At the r2SCAN meta-GGA level, Li6OCl4 [R-3c, #167] shows a splitting of the top two valence bands of 0.45 eV.